crystal; space group; theory; remark; total magnetic moment per atom [μ_B/atom]
PbCr₂O₄; Fd3̄m, No. 227; DFT-PBE; -; 0.86
Li3CuS2; Pn-3m; r²SCAN+rVV10; -; 0.00
ZrPt; P6₃/mmc, No. 194; DFT-PBE; -; 0.00
UOsIrBe2; P4/nmm; DFT-r2SCAN; -; 0.33
Lu2YAl3; P-3m1; DFT-r2SCAN; -; 0.00
Zr₃Ti₂Ge₃C; P6₃/mcm, No. 193; DFT-r2SCAN; -; 0.00
NaBO₂ (sodium metaborate); R3̄c, No. 167; DFT-PBEsol; -; 0.00
Ti₂S; P4/nmm, No. 129; DFT-PBE; -; 0.00
SrAlPbH; P3̄m1, No. 164; r²SCANh; -; 0.00
PdPt2Zn; Cmmm; DFT-r2SCAN; -; 0.00
CrVMoO6; P42nm; DFT-r2SCAN; the magnetic order is undecided; 0.56
ErMgF₅; P2₁/m, No. 11; DFT-r2SCAN; 4f moments left out; 0.00
ScMn₆Ga₂Ge₄; P6/mmm, No. 191; DFT-PBE; -; 0.83
Zr₄CoAl₂; Cmmm, No. 65; DFT-r2SCAN; -; 0.18
LiVIr₂; Fm3̄m, No. 225; DFT-r2SCAN; -; 0.00
BiMn₃Te₂; R3̄m, No. 166; DFT-r2SCAN; -; 0.68
Tl₂TeI₆; P2₁/c, No. 14; DFT-PBE; -; 0.00
Sc₃Ta₂N₄; P3̄m1, No. 164; DFT-r2SCAN; -; 0.00
KNi₃TlS₂; R3̄m, No. 166; r²SCAN+rVV10; -; 0.00
La₆OsCd₂; Immm, No. 71; DFT-r2SCAN; -; 0.00
C₃O₃N₃Cl₃ (TCCA); P6̄2m, No. 189; r²SCAN+D4; -; 0.00
ordered Cs₀.₅Rb₀.₅At; R3̄m, No. 166; DFT-r2SCAN; -; 0.00
ThFe₄As₁₂; Im3̄, No. 204; DFT-r2SCAN; -; 0.00
BaB₂Se₄; Cc, No. 9; DFT-PBE; -; 0.00
Li₃Fe₂O₅; Cc, No. 9; r²SCAN+U; -; 0.10
MoNCl3; P-1; r²SCAN+rVV10; -; 0.00
MnFeO2(OH)2; Pmn21; DFT-r2SCAN; -; 0.00
Fe₂ReCl₁₀; C2/m, No. 12; r²SCAN+U+rVV10; the magnetic order is undecided; 0.54
MgCo₆P₄; P6̄m2, No. 187; DFT-r2SCAN; -; 0.18
TiMo; Imma, No. 74; DFT-r2SCAN; -; 0.00
CsNa₂Au₃As₂; R3̄m, No. 166; r²SCAN+rVV10; -; 0.00
NaPrTiO₄; Pmc2₁, No. 26; DFT-r2SCAN; 4f moments left out; 0.00